Computed values

[HSE06] orthorhombic GeAsSe in #52, Se-site C (CSe) (remark: this charge state isn't settled): distance from the C atom to its nearest neighbour, Ge (charge -2) = 1.90 Å, displacement of the C atom from the lattice site (charge -2) = 0.96 Å
[DD-RSH-CAM] Ge-I, interstitial C atom (C_i): distance from the C atom to its nearest neighbour, Ge (charge +1) = 1.87 Å, distance from the C atom to its nearest neighbour, Ge (charge 0) = 1.87 Å, distance from the C atom to its nearest neighbour, Ge (charge -1) = 1.90 Å
[r2SCAN+rVV10] triclinic Ge4Se3S in #2, Se-site C (CSe), chemically ordered alloy, 2i site, 3 Ge neighbors, mean bond length 2.57 Å: distance from the C atom to its nearest neighbour, Ge (charge 0) = 1.83 Å, displacement of the C atom from the lattice site (charge 0) = 0.50 Å, distance from the C atom to its nearest neighbour, Ge (charge -1) = 2.03 Å, displacement of the C atom from the lattice site (charge -1) = 0.28 Å, distance from the C atom to its nearest neighbour, Ge (charge -2) = 2.03 Å, displacement of the C atom from the lattice site (charge -2) = 0.30 Å
[HSE06] α-GeSe, Se-site C (CSe): distance from the C atom to its nearest neighbour, Ge (charge 0) = 1.81 Å, displacement of the C atom from the lattice site (charge 0) = 0.62 Å, distance from the C atom to its nearest neighbour, Ge (charge -1) = 2.00 Å, displacement of the C atom from the lattice site (charge -1) = 0.43 Å, distance from the C atom to its nearest neighbour, Ge (charge -2) = 2.00 Å, displacement of the C atom from the lattice site (charge -2) = 0.39 Å